Calculated properties

| compound | space group | system | functional | remark | energy relative to the unstrained cell [meV/atom] | mean in-plane stress, positive in tension [GPa] |
|---|---|---|---|---|---|---|
| orthorhombic intermetallic Ti5VAg8 | Cmmm | +1.2% biaxial strain in the (001) plane | SevenNet-0 (machine-learned potential) | not the ground state | 2.144 | 1.610 |